Calculated properties

compound  symmetry  case  method  remark  result
Ca2Pt7GaP3  F222, No. 22  phosphorus-site antimony (4-fold site), 1 of 12 replaced  hybrid DFT (HSE06)  -  density of states within about 0.4 eV of the Fermi level 0.261 states/eV per atom
Ru4Rh5  I4/mmm, No. 139  rhodium-site nickel (next to 8 Rh and 4 Ru), 1 of 15 replaced  r2SCAN+rVV10  -  density of states within about 0.4 eV of the Fermi level 0.966 states/eV per atom
PtAu7  Fm-3m, No. 225  neutral missing gold atom (next to 12 Au), 32 atoms per supercell  r2SCAN+SOC  -  density of states within about 0.4 eV of the Fermi level 0.319 states/eV per atom
Co4GaSe8  I-4m2, No. 119  -  DFT-LDA  -  density of states within about 0.4 eV of the Fermi level 0.648 states/eV per atom
CaCuAl  I4/mmm  neutral Cu interstitial, 30-atom cell  DFT (r2SCAN)  -  density of states within about 0.4 eV of the Fermi level 0.338 states/eV per atom
WFePd6  P4/mmm, No. 123  neutral palladium antisite on the iron site, 32 atoms per supercell  HSE12s  -  density of states within about 0.4 eV of the Fermi level 0.268 states/eV per atom; spin polarisation near the Fermi level 8.48 %; net spin moment of the cell 14.39 μB; largest spin moment on one atom 3.813 μB
Sc7As2Te2  Imm2, No. 44  neutral tellurium self-interstitial, 33 atoms per supercell  TM  doubtful: the average over energy may be far from the value at the Fermi level itself, and can even change the other way  density of states within about 0.4 eV of the Fermi level 0.853 states/eV per atom
ZrTi4N2  R-3m, No. 166  titanium-site iron (site 2 of 2), 1 of 16 replaced  DFT (PBEsol)  -  density of states within about 0.4 eV of the Fermi level 0.885 states/eV per atom; spin polarisation near the Fermi level -2.87 %; net spin moment of the cell 0.638 μB; largest spin moment on one atom 1.156 μB